Calculated properties

Within GGA-PBEsol, the band of the rock of CH3 bonded to Si (mixed with the rock of CH3 bonded to Mo and Si; the higher in wavenumber of 2 such; one mode per cell) at the reacting site after the step SiHMe3 → SiMe3* + H* on bare molybdenum (110) substrate (1.1 nm² cell) (remark: not checked against measurements; the product may have lower forms) is found to have an infrared band strength per cell for out-of-plane polarisation of 0.0 km/mol. Pd on Al's site in luzonite Ga3AlAs4 [P-43m] (an ordered alloy, in the growth that favours it most, with chemical potentials relative to the elements of -0.75 eV for Pd and -1.11 eV for Al) was studied in r2SCAN with HSE06 band edges (remark: not checked against measurements), where its formation energy E_f of the defect with charge +2 for a Fermi level at the top of the valence band equals 1.79 eV, its formation energy E_f of the defect with charge +1 for a Fermi level at the top of the valence band equals 1.81 eV, its formation energy E_f of the defect with charge 0 for a Fermi level at the top of the valence band equals 2.11 eV, its formation energy E_f of the defect with charge -1 for a Fermi level at the top of the valence band equals 2.85 eV, its formation energy E_f of the defect with charge -2 for a Fermi level at the top of the valence band equals 4.11 eV and its formation energy E_f of the defect with charge -3 for a Fermi level at the top of the valence band equals 5.82 eV. Within rev-vdW-DF2, adsorbed AlI3 on CoAl(110) (mixed Al/Co termination, Cl precoverage 6.6 nm⁻²) (0.91 nm² cell) (remark: this method missed its lab check on clean surfaces; the layer rearranges into a higher form than its reference, and a lower one may exist; an adsorbate has partly split; it may split as it lands; a ligand has nearly left the adsorbed molecule) is found to have a ΔE_ads relative to the clean surface (positive = weaker adsorption) of 1.97 eV. Within rev-vdW-DF2, the reaction Zr(N(CH3)2)4* + H* → Zr(N(CH3)2)3* + HN(CH3)2* on Al-terminated D023-ZrAl3(110) (remark: this method missed its lab check) is found to have an activation energy relative to the separately adsorbed reactants of 1.24 eV. Within DD-PBE0 on HSE06 geometries, a W substitutional on Ga in zinc blende gallium(III) phosphide (charge +1, spin 1, about Td symmetry, nucleus: W with 4 P at 2.36 Å, part of the defect and with the most spin) (remark: transition-metal guests' couplings missed their lab check; much of the isotropic part may be the PAW potential's error; the PAW potential made test molecules' isotropic parts too large; the orbital term is left out, and may be large; the isotropic part lacks core polarization) is found to have a tungsten-183 isotropic HFCC of -62.0 MHz. A surface Co atom (bonded to 9 Co, and to C and Al of the adsorbate; 0.1 Å above the adsorbate-free surface's top heavy atom) beside intact adsorbed AlEt3 on bare Co(0001) (coverage 1.19 per nm²) was studied in PBEsol ΔSCF on r2SCAN+rVV10 geometries (remark: its lab check passed, but had no case like this; partly dissociated, with a bond stretched by over 18%; its calibration, in a metal, may not carry over; at best metastable, as a reacted form is lower; about the mean of a spin-split line), where its Co 2p3/2 binding energy (referenced to the Fermi level, calibrated to one measured line) equals 778.33 eV. Within r2SCAN ΔSCF on r2SCAN+rVV10 geometries, a C atom (in C2H5; bonded to 3 H and C) of reacted ZnEt2 (split into C2H5Zn (on C and Si) and C2H5 (on Si)) on bare 4H-SiC(11-20) (coverage 0.93 per nm²) (remark: not checked against measurements; other products may be lower) is found to have a carbon 1s binding-energy shift relative to gas-phase Zn(C2H5)2 C bonded to 3 H and C of -0.12 eV, an initial-state part of the C 1s shift (relative to C bonded to 3 H and C in gaseous ZnEt2) of 1.44 eV and a final-state (screening) component of the C 1s core-level shift relative to C bonded to 3 H and one C neighbour in gaseous diethylzinc of -1.56 eV. Within PBEsol (partly with r2SCAN force constants) + T-matrix, substitutional H in diamond cubic elemental silicon (charge +1, H relaxed off the site, like an interstitial beside a vacancy) (remark: not checked against measurements; from a small supercell, whose images affect the defect strongly; rough, as an atom is too loosely held to be harmonic; sensitive to a small gap between the defect's levels) is found to have a lowest-lying phonon scattering resonance frequency, phase-shift derived, sharp or broad of 1.2 THz. Within TASK, a near-interface V_N–H defect in the Al2SiO5/GaN(0001) stack (1.5 Å into the GaN from interface 1, the Ga face, (0001), of GaN against Al2SiO5) (remark: one site in one model; shallow levels aren't counted; the passivant doesn't stay bonded at the defect; includes a wider rearrangement of the stack; its depth differs with its charge) is found to have a stable charge state q at E_F = E_V (GaN) of 4 e and a stable charge state for the Fermi level at the GaN conduction band minimum of -1 e. Within ωB97M-V with measured sublimation enthalpies, the reaction Cu(hfac)(cod)(g) + SiH4(g) → Cu(s) + SiH3OC(CF3)(CHC(CF3)(O))(g) + cod(g) + 1/2 H2(g) (cod: 1,5-cyclooctadiene, hfac: hexafluoroacetylacetonate) (remark: this method missed its lab check) is found to have a reaction enthalpy at 298 K of -0.34 eV. The N vacancy neighboring a Ga substitutional on Al in wurtzite aluminium nitride [P63mc, No. 186] (charge +2, spin 1/2, about Cs symmetry, nucleus: Al with 4 N at 1.87 to 1.91 Å, 3.02 Å from the atom with the most spin, mean of 2 alike) was studied in DD-PBE0 on HSE06 geometries (remark: rough, as it's sensitive to the k-mesh; the isotropic part lacks core polarization), where its ²⁷Al isotropic hyperfine coupling constant equals 9.46 MHz and its axial part b of the aluminum-27 hyperfine interaction (A∥ = A_iso + 2b) equals 0.70 MHz. (La, V)-codoped t-HfO2 (P42/nmc) with dopants on 3.12% and 3.12% of cation sites, respectively (stress-free, one quasi-random Hf30LaVO64 cell) was studied in r2SCAN+rVV10 (remark: the tetragonal cell is distorted, and is tetragonal only on average), where its cell volume normalised by the number of cation sites equals 33.56 Å^3. One impact of a neutral 25 eV Xe atom on Si0.5Ge0.5(100)-(2×1), with one Cl on each dimer atom (incident along the normal, on a line that passes 0.53 Å from Cl 2.0 Å above the top and 1.22 Å from Ge at the top, slab at 0 K) was studied in r2SCAN molecular dynamics (remark: the slab is thin for this impact; one trajectory, not a mean), where its max. Xe depth relative to the highest host atom (positive below, negative above) equals -1.03 Å. Within transition-state theory with Eckart tunneling on ωB97M-V//ωB97X-D3(BJ), the gas-phase oxidative addition IrCl3 + SiH2Cl2 → IrH(SiHCl2)Cl3 (remark: this method missed its lab check on rates; overstated, as the saddle lies below the reactants; may be far slower at low pressure; another path may be far faster; strong spin-orbit coupling is left out) is found to have a log10 k at 100 °C (high-pressure limit, k in cm³ molecule⁻¹ s⁻¹) of -10.1, a log10 k at 200 °C (high-pressure limit, k in cm³ molecule⁻¹ s⁻¹) of -11.1, a log10 k at 300 °C (high-pressure limit, k in cm³ molecule⁻¹ s⁻¹) of -11.7 and a log10 k at 400 °C (high-pressure limit, k in cm³ molecule⁻¹ s⁻¹) of -12.2. Within r2SCAN+rVV10, the etch step (*O)3Si(OH) + HF(g) + NH3(g) → (*O)3SiF + H2O(g) + NH3(g) (HF replacing OH, with NH3 as the proton's relay) on α-quartz SiO2(10-10) with 7.6 vicinal silanols per nm² (1.31 nm² cell) is found to have a new Si-F bond length in the product of 1.58 Å. Within one-shot HSE06 on r2SCAN+rVV10 orbitals and geometries, a free-standing (001) film of 6 cation layers cut from antipolar orthorhombic (Pbca) HfO2 (indexed on a 10.0 × 5.2 × 5.0 Å cell, bare, doped with 1 La for Hf and 1 interstitial H per 52 Å² cell, dopants in the outermost cation layer) (remark: the same calculation in r2SCAN+rVV10 missed its lab check; includes a rearrangement of a face with the dopants in the middle) is found to have a segregation energy relative to the film center (negative if favorable) of -2.678 eV per La. the reaction Ru(acac)3* → Ru(CH3C(O)CC(CH3)O)(acac)2* + H* on Al-terminated RuAl(100) precovered with 22.3 Ru per nm² (1.61 nm² cell, acac: acetylacetonate) was studied in rev-vdW-DF2 (remark: this method missed its lab check on clean surfaces' barriers; the search may have missed a lower arrangement of the layer; it binds differently on the clean surface), where its transition-state energy relative to that on the clean surface, both referenced to the gas phase equals -4.73 eV. substitutional Ti on the Zr site in amorphous Zr41Si11N48 (mean over sites) was studied in r²SCAN (remark: a learned potential made the glass), where its Q_B(Ti) equals 1.88 e, its Bader volume of Ti equals 8.9 Å^3, its Ti magmom equals 0 μB and its separation of the titanium atom from its closest neighbor equals 1.94 Å. a single W adatom on 3% biaxially tensile-strained Al(111) was studied in transition-state theory on PBEsol (remark: not checked against measurements; functionals disagree on its spin; the prefactor is assumed, and may be tenfold off), where its jump rate per path along the easiest diffusion direction at 25 °C equals 1.5 s⁻¹, its jump rate per path along the easiest diffusion direction at 100 °C equals 650 s⁻¹, its jump rate per path along the easiest diffusion direction at 250 °C equals 710000 s⁻¹ and its jump rate per path along the easiest diffusion direction at 400 °C equals 3.6e+07 s⁻¹. A free-standing (110) slab, 1.06 nm thick, of AlOs [Pm-3m, No. 221] (5 atomic layers, 300 K, current along [001]) was studied in PBEsol on rescaled r2SCAN geometries (remark: not checked against measurements), where its G_ball/W equals 15.4 G₀/nm, its area-specific ballistic conductance G_bal/A equals 1.13 ×10¹⁵ S/m², its ballistic conductance per area normalized to the bulk value equals 0.890 and its conductivity relative to bulk at the same constant relaxation time equals 0.662. Within HSE06, interstitial H in a non-crystalline Al-Sn-Zn mixed oxide (Al:Sn:Zn = 1:2:4 by moles of metal) (mean over 5 sites with 1 Sn + 2 Zn around the hydroxyl's O) (remark: a learned potential made the glass; not checked against measurements) is found to have a lowest single-hop oxygen-to-oxygen proton migration barrier, charge +1 of 0.62 eV. W substituting for Al at the (211) twin boundary in θ-CuAl2 (1.36 solute atoms per nm²) was studied in LAK + Landauer transport (remark: the same calculation in r2SCAN missed its lab check on pure metals' clean boundaries; may include another fault beside the boundary; may not be converged), where its change in specific resistance relative to the clean grain boundary equals 0.099 fΩ m², its area-specific resistance equals 1.05 fΩ m², its average electron reflection coefficient equals 49.4 % and its areal Landauer conductance equals 0.4719 ×10¹⁵ S/m². Within r²SCAN, a Zn atom (bonded to 5 O; 2.09 Å from the defect) at an O vacancy (charge +2; the missing O was bonded to 1 In and 3 Zn; nearest metals Zn at 2.0 Å, Zn at 2.1 Å, Zn at 2.5 Å, In at 2.8 Å and In at 2.9 Å) in amorphous In-Zn oxide (In:Zn = 1:2) (remark: not checked against measurements; a learned potential made the glass; includes a lasting rearrangement of the glass; without the cell's charged background, about 0.2 eV higher per unit of positive charge; with the core hole its sign may differ) is found to have an initial-state Zn 1s binding energy relative to the average for zinc in the defect-free film of 0.41 eV and an initial-state Zn 1s core-level binding energy shift relative to the same atom in the defect-free structure of 0.21 eV. Mo-substituted Zn2SnO4 (P4122) (3.12% Zn-site substitution, [Mo] = 7.7×10²⁰ cm⁻³) (periodic array of neutral dopants, site beside 6 O, at the undoped r2SCAN lattice, no spin-orbit coupling) was studied in TASK on r2SCAN geometries (remark: not checked against measurements), where its net magnetic moment per dopant equals 3.03 μB, its Mo local moment equals 2.64 μB and its magnetic moment on the ligands of Mo equals -0.02 μB. A Ga atom (bonded to 4 O; 2.75 Å from the defect) at interstitial H (charge -1; as a hydroxyl; nearest metals Ga at 2.4 Å, Zn at 2.5 Å, Ga at 2.7 Å, Zn at 2.8 Å and Ga at 2.9 Å) in amorphous Ga-Zn oxide (Ga:Zn = 2:1) was studied in r²SCAN (remark: such values missed their lab check; a learned potential made the glass; metals trap two of the electrons; includes a lasting rearrangement of the glass), where its ⁷¹Ga quadrupolar coupling constant C_Q equals 17.3 MHz and its quadrupolar asymmetry parameter η_Q equals 0.77. A S substitutional on O neighboring a Li substitutional on Ga in monoclinic gallia (charge -1, spin 1/2, on the Ga site with 4 O at a mean 1.84 Å and the O site with 3 Ga at a mean 1.91 Å, about Cs symmetry, nucleus: O with 4 Ga at 1.87 to 2.09 Å, 3.03 Å from the atom with the most spin, mean of 2 alike) was studied in r2SCAN on HSE06 geometries (remark: this charge is never the stable one; in a test radical the isotropic part was over 25% off the all-electron value), where its Fermi contact hyperfine coupling a_iso of ¹⁷O equals -7.21 MHz and its axial component of the ¹⁷O hyperfine tensor, (A∥ − A_iso)/2 equals -4.26 MHz. H at an interstitial site neighboring the Sc vacancy in C-type scandium(III) oxide (charge 0, C1 symmetry, local vibrational mode: the highest of 4, mainly a stretch of O-H) was studied in r²SCAN, where its mode kinetic energy fraction on the defect H equals 0.94, its mode kinetic energy fraction on O at 0.98 Å from the defect's H equals 0.06 and its displacement angle θ relative to ⟨111⟩ (defect H) equals 10 deg. The reaction S-H* + SiH3(NiPr2) → S-SiH3* + HNiPr2 (first ligand exchange) on zinc-blende-structure ZnS(110) with one H2S on each top Zn, two intact for every one split into SH and H (1.22 nm² cell) was studied in r2SCAN+rVV10 (remark: this method missed its lab check on barriers; a barrierless path may exist; a lower path may exist; the reference surface relaxed to a lower form), where its activation energy with respect to the adsorbed reactant equals 0.41 eV, its transition-state energy relative to the separated reactants equals -0.06 eV and its reverse barrier height with respect to the products in their adsorbed state equals 0.61 eV. Within rev-vdW-DF2, the elementary step SiHOC(CH3)(CHC(CH3)(O))(ads) → acac(ads) + SiH(ads) on the Ru(10-11) surface (acac: acetylacetonate) (remark: not checked against measurements) is found to have a reaction energy E_rxn, non-interacting separate adsorbates of -0.87 eV. Within r2SCAN ΔSCF, Al on Y's site next to Hf on Y's site in cubic Y2O3 [Ia-3] (charge -1, on the Y site with 6 O at 2.25 to 2.33 Å and the Y site with 6 O at 2.28 Å, atom: Al with 2 O at 1.77 to 1.79 Å, part of the defect) (remark: such values missed their lab check, which had only other elements) is found to have a ΔE_B(Al 2p) relative to Al_Y (q = 0) of -1.39 eV, an Al 2p initial-state CLS vs. Al_Y (q = 0) of -0.86 eV and a final-state contribution to the Al 2p core-level shift relative to Al on the Y site in charge state 0 of -0.53 eV. Within r2SCAN-D4/SMD//B3LYP-D4 with 12 explicit outer waters, the aqueous equilibrium [Pb(C6H5O2)(H2O)2]⁺ ⇌ [Pb(C6H4O2)(H2O)2] + H⁺ (ligand, in any protonation state: catecholate) (remark: the same calculation in ωB97M-V/SMD missed its lab check; the method's mean absolute error on like measurements is 2.6 log units) is found to have an acid ionization constant (pK_a) at 25 °C of 2.0. Within PBEsol on HSE06 geometries, F on O's site next to Ti on Zr's site in monoclinic ZrO2 [P21/c] (charge 0, spin 1/2, on the O site with 3 Zr at a mean 2.09 Å, about C1 symmetry, nucleus: Zr with 7 O at 2.07 to 2.26 Å, 3.41 Å from the atom with the most spin) (remark: hardly checked against measurements for such a metal; the isotropic part lacks core polarization) is found to have a Zr-91 spin-dipolar hyperfine constant A_dip (A∥ = A_iso + 2A_dip) of 0.04 MHz.